DFT results

Crystal  Space group  Functional  Result
La5NiGa2  Fmmm  r2SCAN meta-GGA  magnetic moment per atom 0.1 μ_B/atom
Eu2GdO2Cl3  C2/m  DFT (PBE)  magnetic moment per atom 0.9 μ_B/atom
NbReO6  No. 12  HSE06 hybrid DFT  theoretical smallest direct gap 3.75 eV
Co6H  No. 164  r2SCAN meta-GGA  site magnetic moment (max.) 1.97 Bohr magnetons; magnetic polarization J 0.00 T; magnitude of the spin polarisation P at the Fermi energy 0.0 %; energy of the lowest non-ferromagnetic order relative to the ferromagnetic state -15 meV per magnetic atom